Relaxed structures from a DFT study of the etch step CH2F2(g) → CH2F (on 1 O and 1 Sn) + F (on 1 Sn) (CH2F2 breaking its C-F bond) on bare rutile SnO2(110)

They can include metastable forms, forms that only their symmetry keeps from distorting, and reference structures, such as a clean host or a free molecule. Many lattices were held, and may come from another functional. Learned potentials proposed many of the starting structures, and made any amorphous part.

A slab (1 C, 2 F, 2 H, 96 O and 48 Sn atoms), relaxed in r2SCAN+rVV10 with the first 72 atoms held:
149
Lattice="11.7086 0 0 4.0184 10.9974 0 0 0 27.5" pbc="T T F"
O 7.163 0.916 6
O 9.784 2.749 6
O 12.405 4.582 6
O 3.318 6.415 6
O 5.939 8.248 6
O 8.56 10.081 6
Sn 5.852 0 7.164
Sn 8.473 1.833 7.164
Sn 11.095 3.666 7.164
Sn 13.716 5.498 7.164
Sn 4.628 7.331 7.164
Sn 7.25 9.164 7.164
O 9.682 0.104 7.285
O 4.644 1.728 7.286
O 12.303 1.937 7.285
O 7.265 3.561 7.286
O 3.216 3.77 7.285
O 9.886 5.394 7.286
O 5.837 5.603 7.285
O 12.507 7.226 7.286
O 8.458 7.436 7.285
O 3.42 9.059 7.286
O 11.079 9.269 7.285
O 6.041 10.892 7.286
Sn 11.706 0 7.57
Sn 2.619 1.833 7.57
Sn 5.24 3.666 7.57
Sn 7.861 5.498 7.57
Sn 10.482 7.331 7.57
Sn 13.104 9.164 7.57
O 7.163 0.916 8.616
O 9.784 2.749 8.616
O 12.405 4.582 8.616
O 3.318 6.415 8.616
O 5.939 8.248 8.616
O 8.56 10.08 8.616
O 11.706 0 9.556
O 2.619 1.833 9.556
O 5.24 3.666 9.556
O 7.861 5.499 9.556
O 10.482 7.332 9.556
O 13.103 9.165 9.556
Sn 7.163 0.916 10.634
Sn 9.784 2.749 10.634
Sn 12.405 4.582 10.634
Sn 3.317 6.415 10.634
Sn 5.939 8.248 10.634
Sn 8.56 10.081 10.634
O 9.226 0.756 10.745
O 5.099 1.077 10.744
O 11.847 2.589 10.745
O 7.72 2.91 10.744
O 2.76 4.421 10.745
O 10.341 4.743 10.744
O 5.381 6.254 10.745
O 12.962 6.576 10.744
O 8.002 8.087 10.745
O 3.875 8.409 10.744
O 10.623 9.92 10.745
O 6.496 10.242 10.744
Sn 1.308 0.916 10.898
Sn 3.929 2.749 10.898
Sn 6.551 4.582 10.898
Sn 9.172 6.415 10.898
Sn 11.793 8.248 10.898
Sn 14.414 10.081 10.898
O 11.706 0 12.166
O 2.619 1.833 12.166
O 5.24 3.666 12.166
O 7.861 5.498 12.166
O 10.482 7.331 12.166
O 13.104 9.164 12.166
O 7.171 0.924 12.723
O 9.783 2.75 12.731
O 12.395 4.576 12.722
O 3.317 6.418 12.718
O 5.937 8.25 12.721
O 8.557 10.082 12.718
Sn 5.854 0.002 13.98
Sn 8.479 1.839 14.015
Sn 11.087 3.662 14.015
Sn 13.713 5.497 13.98
Sn 4.627 7.332 13.991
Sn 7.249 9.165 13.991
O 4.683 1.673 14.144
O 3.176 3.827 14.14
O 5.795 5.66 14.142
O 12.546 7.171 14.144
O 8.418 7.494 14.142
O 3.458 9.003 14.147
O 11.039 9.326 14.14
O 6.081 10.837 14.147
Sn 11.706 0 14.248
O 9.644 0.159 14.151
O 12.265 1.992 14.151
O 7.302 3.508 14.154
O 9.923 5.34 14.154
Sn 2.62 1.834 14.251
Sn 5.239 3.667 14.257
Sn 7.86 5.501 14.258
Sn 10.482 7.333 14.257
Sn 13.102 9.164 14.251
O 7.155 0.91 15.33
O 12.414 4.587 15.329
O 3.316 6.415 15.332
O 5.939 8.247 15.336
O 8.561 10.083 15.333
O 9.786 2.746 15.374
O 2.629 1.831 16.276
O 5.227 3.673 16.283
O 7.847 5.52 16.281
O 10.48 7.347 16.282
O 13.103 9.156 16.276
O 4.025 10.986 16.272
Sn 7.155 0.922 17.312
Sn 12.404 4.592 17.312
Sn 3.317 6.42 17.318
Sn 5.942 8.245 17.321
Sn 8.557 10.084 17.318
Sn 9.782 2.754 17.397
O 9.175 0.801 17.594
O 5.129 1.024 17.62
O 11.825 2.653 17.591
O 7.741 2.855 17.584
O 2.719 4.483 17.618
O 10.387 4.706 17.582
O 5.339 6.312 17.623
O 13.003 6.53 17.619
O 7.964 8.148 17.624
O 3.915 8.361 17.617
O 10.581 9.981 17.619
O 6.528 10.188 17.617
Sn 1.309 0.923 17.704
Sn 3.925 2.754 17.744
Sn 6.549 4.58 17.736
Sn 9.175 6.416 17.736
Sn 11.791 8.255 17.744
Sn 14.409 10.084 17.705
O 11.679 0.041 18.891
O 2.601 1.836 18.908
O 5.235 3.671 18.914
O 7.867 5.491 18.905
O 10.48 7.338 18.914
O 13.108 9.183 18.908
F 9.792 2.763 19.702
H 9.951 0.93 20.577
H 11.458 1.977 20.572
C 10.381 1.921 20.716
F 10.006 2.466 21.872

A slab (1 C, 2 F, 2 H, 96 O and 48 Sn atoms), relaxed in r2SCAN+rVV10 with the first 72 atoms held:
149
Lattice="11.7086 0 0 4.0184 10.9974 0 0 0 27.5" pbc="T T F"
O 7.163 0.916 6
O 9.784 2.749 6
O 12.405 4.582 6
O 3.318 6.415 6
O 5.939 8.248 6
O 8.56 10.081 6
Sn 5.852 0 7.164
Sn 8.473 1.833 7.164
Sn 11.095 3.666 7.164
Sn 13.716 5.498 7.164
Sn 4.628 7.331 7.164
Sn 7.25 9.164 7.164
O 9.682 0.104 7.285
O 4.644 1.728 7.286
O 12.303 1.937 7.285
O 7.265 3.561 7.286
O 3.216 3.77 7.285
O 9.886 5.394 7.286
O 5.837 5.603 7.285
O 12.507 7.226 7.286
O 8.458 7.436 7.285
O 3.42 9.059 7.286
O 11.079 9.269 7.285
O 6.041 10.892 7.286
Sn 11.706 0 7.57
Sn 2.619 1.833 7.57
Sn 5.24 3.666 7.57
Sn 7.861 5.498 7.57
Sn 10.482 7.331 7.57
Sn 13.104 9.164 7.57
O 7.163 0.916 8.616
O 9.784 2.749 8.616
O 12.405 4.582 8.616
O 3.318 6.415 8.616
O 5.939 8.248 8.616
O 8.56 10.08 8.616
O 11.706 0 9.556
O 2.619 1.833 9.556
O 5.24 3.666 9.556
O 7.861 5.499 9.556
O 10.482 7.332 9.556
O 13.103 9.165 9.556
Sn 7.163 0.916 10.634
Sn 9.784 2.749 10.634
Sn 12.405 4.582 10.634
Sn 3.317 6.415 10.634
Sn 5.939 8.248 10.634
Sn 8.56 10.081 10.634
O 9.226 0.756 10.745
O 5.099 1.077 10.744
O 11.847 2.589 10.745
O 7.72 2.91 10.744
O 2.76 4.421 10.745
O 10.341 4.743 10.744
O 5.381 6.254 10.745
O 12.962 6.576 10.744
O 8.002 8.087 10.745
O 3.875 8.409 10.744
O 10.623 9.92 10.745
O 6.496 10.242 10.744
Sn 1.308 0.916 10.898
Sn 3.929 2.749 10.898
Sn 6.551 4.582 10.898
Sn 9.172 6.415 10.898
Sn 11.793 8.248 10.898
Sn 14.414 10.081 10.898
O 11.706 0 12.166
O 2.619 1.833 12.166
O 5.24 3.666 12.166
O 7.861 5.498 12.166
O 10.482 7.331 12.166
O 13.104 9.164 12.166
O 7.191 0.933 12.724
O 9.787 2.745 12.749
O 12.38 4.561 12.724
O 3.314 6.449 12.719
O 5.921 8.272 12.735
O 8.529 10.096 12.719
Sn 5.855 0.008 13.957
Sn 13.706 5.499 13.957
Sn 4.63 7.341 14.02
Sn 7.239 9.165 14.02
O 4.688 1.682 14.134
Sn 8.484 1.853 14.057
Sn 11.072 3.662 14.057
O 3.18 3.836 14.095
O 5.794 5.667 14.128
O 12.535 7.169 14.134
O 8.413 7.498 14.128
O 11.03 9.325 14.095
Sn 11.699 0.01 14.248
O 9.648 0.156 14.177
Sn 2.629 1.851 14.22
O 12.266 1.987 14.178
O 7.296 3.516 14.167
O 9.917 5.349 14.168
O 3.452 9.018 14.197
Sn 13.083 9.161 14.22
O 6.068 10.848 14.197
Sn 5.236 3.679 14.26
Sn 7.855 5.508 14.264
Sn 10.471 7.339 14.26
O 7.146 0.888 15.322
O 12.437 4.588 15.322
O 3.313 6.387 15.321
O 8.587 10.075 15.321
O 9.784 2.749 15.43
O 5.949 8.233 15.378
O 2.68 1.912 16.23
O 13.008 9.135 16.23
O 11.687 0.026 16.33
O 5.195 3.73 16.288
O 7.818 5.561 16.287
O 10.437 7.396 16.288
Sn 7.16 0.919 17.309
Sn 12.404 4.587 17.308
Sn 3.312 6.409 17.304
Sn 8.567 10.085 17.304
Sn 5.911 8.288 17.401
O 3.852 8.385 17.438
O 6.527 10.255 17.437
O 9.183 0.758 17.517
Sn 1.385 0.997 17.545
O 11.861 2.63 17.514
O 7.697 2.846 17.506
Sn 9.766 2.776 17.53
O 10.409 4.743 17.505
Sn 14.313 10.037 17.547
O 5.126 1.029 17.59
O 12.998 6.534 17.591
O 2.713 4.479 17.657
Sn 6.548 4.591 17.741
O 5.31 6.348 17.703
Sn 9.165 6.421 17.741
O 7.939 8.186 17.703
O 10.586 9.985 17.657
Sn 3.952 2.772 17.759
Sn 11.764 8.235 17.759
O 2.619 1.776 18.878
O 5.248 3.674 18.933
O 7.868 5.489 18.907
O 10.472 7.327 18.933
O 13.156 9.145 18.878
O 4.142 10.818 18.896
F 9.846 2.667 19.458
F 5.437 8.967 19.577
C 4.6 10.166 19.979
H 3.803 9.696 20.557
H 5.316 10.754 20.554

A slab (1 C, 2 F, 2 H, 96 O and 48 Sn atoms), relaxed in r2SCAN+rVV10 with the first 72 atoms held:
149
Lattice="11.7086 0 0 4.0184 10.9974 0 0 0 27.5" pbc="T T F"
O 7.163 0.916 6
O 9.784 2.749 6
O 12.405 4.582 6
O 3.318 6.415 6
O 5.939 8.248 6
O 8.56 10.081 6
Sn 5.852 0 7.164
Sn 8.473 1.833 7.164
Sn 11.095 3.666 7.164
Sn 13.716 5.498 7.164
Sn 4.628 7.331 7.164
Sn 7.25 9.164 7.164
O 9.682 0.104 7.285
O 4.644 1.728 7.286
O 12.303 1.937 7.285
O 7.265 3.561 7.286
O 3.216 3.77 7.285
O 9.886 5.394 7.286
O 5.837 5.603 7.285
O 12.507 7.226 7.286
O 8.458 7.436 7.285
O 3.42 9.059 7.286
O 11.079 9.269 7.285
O 6.041 10.892 7.286
Sn 11.706 0 7.57
Sn 2.619 1.833 7.57
Sn 5.24 3.666 7.57
Sn 7.861 5.498 7.57
Sn 10.482 7.331 7.57
Sn 13.104 9.164 7.57
O 7.163 0.916 8.616
O 9.784 2.749 8.616
O 12.405 4.582 8.616
O 3.318 6.415 8.616
O 5.939 8.248 8.616
O 8.56 10.08 8.616
O 11.706 0 9.556
O 2.619 1.833 9.556
O 5.24 3.666 9.556
O 7.861 5.499 9.556
O 10.482 7.332 9.556
O 13.103 9.165 9.556
Sn 7.163 0.916 10.634
Sn 9.784 2.749 10.634
Sn 12.405 4.582 10.634
Sn 3.317 6.415 10.634
Sn 5.939 8.248 10.634
Sn 8.56 10.081 10.634
O 9.226 0.756 10.745
O 5.099 1.077 10.744
O 11.847 2.589 10.745
O 7.72 2.91 10.744
O 2.76 4.421 10.745
O 10.341 4.743 10.744
O 5.381 6.254 10.745
O 12.962 6.576 10.744
O 8.002 8.087 10.745
O 3.875 8.409 10.744
O 10.623 9.92 10.745
O 6.496 10.242 10.744
Sn 1.308 0.916 10.898
Sn 3.929 2.749 10.898
Sn 6.551 4.582 10.898
Sn 9.172 6.415 10.898
Sn 11.793 8.248 10.898
Sn 14.414 10.081 10.898
O 11.706 0 12.166
O 2.619 1.833 12.166
O 5.24 3.666 12.166
O 7.861 5.498 12.166
O 10.482 7.331 12.166
O 13.104 9.164 12.166
O 7.166 0.922 12.722
O 9.787 2.757 12.727
O 12.396 4.581 12.727
O 3.31 6.415 12.722
O 5.937 8.249 12.72
O 8.559 10.082 12.72
Sn 5.854 0.003 13.987
Sn 8.478 1.837 13.998
Sn 11.094 3.666 14.021
Sn 13.71 5.496 13.998
Sn 4.624 7.332 13.986
Sn 7.248 9.166 13.99
O 9.643 0.159 14.145
O 4.685 1.674 14.145
O 3.177 3.826 14.145
O 5.794 5.661 14.136
O 8.417 7.494 14.142
O 3.457 9.003 14.145
O 11.04 9.329 14.136
O 6.08 10.836 14.145
O 12.265 1.992 14.152
O 7.301 3.507 14.151
O 9.921 5.343 14.161
Sn 7.856 5.501 14.248
O 12.545 7.174 14.152
Sn 10.482 7.336 14.247
Sn 11.705 0 14.256
Sn 2.62 1.833 14.254
Sn 5.239 3.668 14.257
Sn 13.102 9.167 14.258
O 7.163 0.91 15.338
O 9.774 2.74 15.35
O 12.416 4.589 15.35
O 3.324 6.414 15.336
O 5.938 8.246 15.334
O 8.562 10.081 15.335
O 2.638 1.819 16.278
O 5.236 3.676 16.285
O 7.827 5.524 16.272
O 10.47 7.372 16.271
O 13.095 9.172 16.285
O 4.022 10.974 16.279
Sn 7.165 0.911 17.323
Sn 3.321 6.411 17.322
Sn 5.933 8.254 17.319
Sn 8.556 10.088 17.319
Sn 9.784 2.751 17.353
Sn 12.403 4.582 17.354
O 11.815 2.635 17.523
O 10.368 4.703 17.503
O 9.184 0.809 17.629
O 5.14 1.025 17.62
O 7.751 2.852 17.605
O 2.724 4.48 17.627
O 5.35 6.314 17.639
O 13.006 6.527 17.603
O 7.961 8.146 17.624
O 3.91 8.352 17.62
O 10.577 9.97 17.639
O 6.532 10.189 17.619
Sn 1.303 0.924 17.722
Sn 3.929 2.753 17.736
Sn 6.555 4.58 17.745
Sn 9.167 6.421 17.673
Sn 11.794 8.243 17.741
Sn 14.411 10.082 17.741
O 11.703 0.013 18.906
O 2.61 1.841 18.904
O 5.238 3.671 18.917
O 7.916 5.467 18.899
O 10.494 7.269 18.898
O 13.099 9.164 18.917
F 10.145 3.085 19.825
F 11.974 4.369 19.819
H 10.104 5.09 20.11
C 10.71 4.225 20.376
H 10.849 4.035 21.438

A slab (1 C, 2 F, 2 H, 96 O and 48 Sn atoms), relaxed in r2SCAN+rVV10 with the first 72 atoms held:
149
Lattice="11.7086 0 0 4.0184 10.9974 0 0 0 27.5" pbc="T T F"
O 7.163 0.916 6
O 9.784 2.749 6
O 12.405 4.582 6
O 3.318 6.415 6
O 5.939 8.248 6
O 8.56 10.081 6
Sn 5.852 0 7.164
Sn 8.473 1.833 7.164
Sn 11.095 3.666 7.164
Sn 13.716 5.498 7.164
Sn 4.628 7.331 7.164
Sn 7.25 9.164 7.164
O 9.682 0.104 7.285
O 4.644 1.728 7.286
O 12.303 1.937 7.285
O 7.265 3.561 7.286
O 3.216 3.77 7.285
O 9.886 5.394 7.286
O 5.837 5.603 7.285
O 12.507 7.226 7.286
O 8.458 7.436 7.285
O 3.42 9.059 7.286
O 11.079 9.269 7.285
O 6.041 10.892 7.286
Sn 11.706 0 7.57
Sn 2.619 1.833 7.57
Sn 5.24 3.666 7.57
Sn 7.861 5.498 7.57
Sn 10.482 7.331 7.57
Sn 13.104 9.164 7.57
O 7.163 0.916 8.616
O 9.784 2.749 8.616
O 12.405 4.582 8.616
O 3.318 6.415 8.616
O 5.939 8.248 8.616
O 8.56 10.08 8.616
O 11.706 0 9.556
O 2.619 1.833 9.556
O 5.24 3.666 9.556
O 7.861 5.499 9.556
O 10.482 7.332 9.556
O 13.103 9.165 9.556
Sn 7.163 0.916 10.634
Sn 9.784 2.749 10.634
Sn 12.405 4.582 10.634
Sn 3.317 6.415 10.634
Sn 5.939 8.248 10.634
Sn 8.56 10.081 10.634
O 9.226 0.756 10.745
O 5.099 1.077 10.744
O 11.847 2.589 10.745
O 7.72 2.91 10.744
O 2.76 4.421 10.745
O 10.341 4.743 10.744
O 5.381 6.254 10.745
O 12.962 6.576 10.744
O 8.002 8.087 10.745
O 3.875 8.409 10.744
O 10.623 9.92 10.745
O 6.496 10.242 10.744
Sn 1.308 0.916 10.898
Sn 3.929 2.749 10.898
Sn 6.551 4.582 10.898
Sn 9.172 6.415 10.898
Sn 11.793 8.248 10.898
Sn 14.414 10.081 10.898
O 11.706 0 12.166
O 2.619 1.833 12.166
O 5.24 3.666 12.166
O 7.861 5.498 12.166
O 10.482 7.331 12.166
O 13.104 9.164 12.166
O 7.173 0.922 12.723
O 9.785 2.748 12.732
O 12.396 4.575 12.723
O 3.317 6.416 12.718
O 5.938 8.25 12.721
O 8.558 10.081 12.718
Sn 5.854 0.002 13.98
Sn 8.48 1.839 14.014
Sn 11.087 3.661 14.016
Sn 13.712 5.497 13.981
Sn 4.627 7.331 13.99
Sn 7.25 9.164 13.991
O 4.684 1.673 14.14
O 3.176 3.827 14.143
O 5.796 5.661 14.143
O 12.546 7.171 14.141
O 8.419 7.494 14.143
O 3.458 9.003 14.143
O 11.039 9.325 14.142
O 6.081 10.836 14.143
Sn 11.707 -0.001 14.248
O 9.644 0.159 14.153
O 12.265 1.991 14.153
O 7.303 3.507 14.152
O 9.923 5.339 14.152
Sn 2.621 1.833 14.251
Sn 5.24 3.667 14.256
Sn 7.861 5.5 14.258
Sn 10.482 7.332 14.257
Sn 13.102 9.163 14.25
O 7.155 0.911 15.33
O 12.411 4.591 15.331
O 3.315 6.416 15.332
O 5.938 8.248 15.335
O 8.56 10.084 15.332
O 9.783 2.748 15.375
O 2.632 1.825 16.275
O 5.23 3.671 16.281
O 7.85 5.516 16.281
O 10.482 7.341 16.282
O 13.105 9.152 16.275
O 4.027 10.98 16.272
Sn 7.154 0.921 17.311
Sn 12.403 4.59 17.314
Sn 3.318 6.417 17.318
Sn 5.942 8.243 17.32
Sn 8.557 10.082 17.318
Sn 9.783 2.751 17.398
O 9.174 0.798 17.596
O 5.13 1.022 17.619
O 11.827 2.65 17.575
O 7.742 2.853 17.588
O 2.719 4.48 17.614
O 10.387 4.701 17.594
O 5.34 6.31 17.62
O 13.004 6.529 17.621
O 7.965 8.145 17.618
O 3.916 8.358 17.62
O 10.582 9.979 17.613
O 6.528 10.185 17.62
Sn 1.309 0.923 17.708
Sn 3.926 2.752 17.74
Sn 6.551 4.579 17.736
Sn 9.176 6.415 17.737
Sn 11.792 8.254 17.742
Sn 14.411 10.081 17.703
O 11.675 0.043 18.891
O 2.605 1.834 18.906
O 5.237 3.668 18.912
O 7.866 5.492 18.906
O 10.481 7.339 18.913
O 13.106 9.188 18.907
F 9.821 2.756 19.706
H 9.63 0.851 20.414
H 11.229 1.696 20.721
C 10.143 1.767 20.706
F 9.657 2.26 21.845
